- dimer-reconstructed Si(100)-(2×1) surface with each dimer atom capped by one Cl, etch step (*Si)2(*SiCl)SiCl → the surface without it + SiCl2(g) (SiCl2 leaving, with its neighbour's Cl), A = 1.18 nm² per surface cell: HSE06-D3(BJ)//r2SCAN+rVV10 (remark: r2SCAN+rVV10 missed its lab check on barriers; for the first to leave a perfect terrace) activation energy barrier 5.08 eV, reverse barrier from the adsorbed products 0.11 eV
- the aqueous cleavage of the Si-C bond of Si(OH)3-CH2NH2 (a cluster model of a low-k film, as made or after a plasma) by HF2⁻, 3 further explicit waters, etchant at 1 mol/L, associative path: ωB97M-V/SMD//B3LYP-D4 (remark: this method missed its lab check; B3LYP-D4 and ωB97M-V disagree, so the saddle may be misplaced) Gibbs free energy barrier at 25 °C (largest rise from the reactants or any preceding minimum) 104.7 kJ mol⁻¹, common logarithm of the transition-state theory (TST) rate per bond per second in 1 molar etchant at 25 °C -5.5, common logarithm of the per-bond second-order rate constant k2 in L mol⁻¹ s⁻¹ (Eyring theory, 25 °C, infinite dilution) -2.3